First-principles data

formula; symmetry; case; theory; remark; result
Sc4Zn6SiGe; Fmm2; -; vdW-DF3-opt2; -; formation enthalpy -0.51 eV/atom
Sc2Cu2In(1 0 0) slab; P4/mbm, no. 127; 7.1 Å film; HSE; doubtful; electronic density of states near the Fermi level (within about 0.2 eV) 0.760 states/eV per atom
RhBO3; R-3c, no. 167; point defect Pt_Rh, 1 in 8; mTASK; -; "net spin magnetization integrated over the cell 1 μ_B; largest local spin magnetic moment μ_spin 0.500 μ_B"
Nb8Ni(1 1 0) slab; I4/mmm, no. 139; 13.5 Å film; r²SCAN; -; "mean distance to the closest neighbouring atom 2.745 Å; slab thickness between the outermost nuclei 11.19 Å; shortest nearest-neighbor distance 2.681 Å"